Calculated properties

trigonal Co2AgAl in P3m1, [1-100] axis strained by +2%, remaining dimensions unchanged; PBEsol (remark: without LO-TO splitting); top zone-centre optical mode 318 cm⁻¹
orthorhombic Sc2ZrPdCu2Al3 in Amm2; PET-OMat-S (machine-learned potential) (remark: without LO-TO splitting); top zone-centre optical mode 320 cm⁻¹